Calculated properties

MACE-MPA-0 (machine-learned potential) run on HfVO4 (Cmmm), (1 0 0) face, 9.8 Å thick film finished: surface energy σ = 0.5 J/m^2